According to rev-vdW-DF2, the reaction Al(CH3CH(CH2)CH3)(dmap)* → Al(CH3CH(CH2)CH3)* + dmap* on Al/Cu-terminated η2-CuAl(001) (axes b < c < a) (dmap: 1-dimethylamino-2-propoxide) (remark: DFT didn't follow the whole path) has a r(Al···O) of the scissile bond in the transition structure of 3.05 Å, a magnitude of the imaginary frequency at the transition state in the rigid-slab approximation of 71 cm⁻¹ and a ZPVE correction to the forward barrier height of -0.03 eV.
According to rev-vdW-DF2, the surface step AlH2(acac)* → AlH2* + acac* on the Ir(111) surface (acac: acetylacetonate) (remark: the barrier may be far too high, as the path may not begin at the reactant's lowest pose) has a r(Al···O) of the scissile bond in the transition structure of 2.28 Å, a magnitude of the imaginary frequency at the transition state in the rigid-slab approximation of 147 cm⁻¹, a total net Bader charge of the adsorbed species in the TS geometry of 0.49 e and a ZPVE correction to the forward barrier height of -0.09 eV.